Computed values

Mg2Au5P2 (space group P4/mmm) (on the lattice of Mg2Pd5P2) was studied in DFT-PBEsol, where its density of states within about 0.2 eV of the Fermi level equals 0.216 states/eV per atom.